Simulation summary

formula & space group & theory & bulk modulus B$_{0}$ [GPa] \\
\hline
Sc$_{9}$Co$_{4}$Ga$_{2}$Si & P4/mmm, No. 123 & r²SCAN & 83 \\
MnFeCo$_{2}$Al$_{4}$ & R-3m, No. 166 & r²SCAN & 150 \\
Ba$_{8}$LaZn$_{3}$Ta$_{6}$O$_{27}$ & P-31m, No. 162 & r²SCAN & 156 \\
NaMgAuSnO₄ & P2₁/c, monoclinic & r²SCAN & 118 \\
RbBa$_{4}$Nb$_{13}$O$_{22}$ & I4mm, No. 107 & r²SCAN & 166 \\
Na$_{3}$VSe$_{4}$ & P2$_{1}$2$_{1}$2$_{1}$, No. 19 & r2SCAN+rVV10 & 22 \\
Rb2LiLaH6 & Fm-3m & r²SCAN & 17 \\
Ag$_{3}$Po & Pmmn, No. 59 & r²SCAN & 65 \\